Computed values

At the rev-vdW-DF2 level, SiCl2 adsorbed on Si-terminated hexagonal MoSi2(10-11) (remark: some starts fell apart, so it may be short-lived) shows a shortest adsorbate-surface Si-Si bond length of 2.43 Å, a minimum bond length from adsorbed-species silicon to surface molybdenum of 2.49 Å and a longest chlorine-silicon bond length in the adsorbate of 2.10 Å.
At the rev-vdW-DF2 level, SiHF adsorbate on the silicon-terminated (111) face of TiSi<sub>2</sub> in the C54 structure shows a shortest adsorbate-surface Si-Si bond length of 2.51 Å, a minimum bond length from adsorbed-species silicon to surface titanium of 2.53 Å, a fluorine–silicon bond length in the adsorbate of 1.62 Å and a silicon–hydrogen bond length in the adsorbate of 1.50 Å.